Computed values

Q: What does HSE06 give for La on Hf's site next to Lu on Hf's site in monoclinic HfO2 (P21/c) (charge -1, spin 1/2, about C1 symmetry, nucleus: Hf with 7 O at 2.03 to 2.30 Å, 3.97 Å from the atom with the most spin) (remark: this charge is never the stable one)?
A: The net spin on the atom (in its Voronoi cell) is 0.005 electrons, the net p spin on the atom (in its PAW sphere) is 0.001 electrons and the net d spin on the atom (in its PAW sphere) is 0.003 electrons.